Calculated properties

Within GGA-PBEsol, tetragonal Rb5AuO2Te [P4/mmm, tetragonal] is found to have a volume of 33.1 Å³ per atom.